Computed values

Sr2InN (Cmcm) by r2SCAN → D_calc 4.83 g/cm³, energy above the convex hull of competing phases 18 meV atom⁻¹, energy of cohesion 3.34 eV/atom, electronic density of states at the Fermi level N(EF) 0.36 per eV per atom
Ga2SeSi (#122), P at an interstitial site by the study of a defect (r²SCAN, against HSE06's band edges) → ΔEf of the defect at midgap under optimal growth conditions for its formation 3.61 eV, formation energy of the interstitial with the Fermi level at midgap, referenced to the pure element 2.56 eV
La2MoO6 (#121), (101)-oriented surface by r²SCAN+rVV10 (remark: about 0.5 eV more on a face of like energy) → CBM depth below vacuum (semi-local functional) 2.08 eV, VBM depth below vacuum (semi-local functional) 6.02 eV
Bi2CaZn (#139) by r²SCAN+rVV10 → D_calc 8.02 g/cm³, energy of cohesion 2.70 eV/atom, electronic density of states at the Fermi level N(EF) 0.17 per eV per atom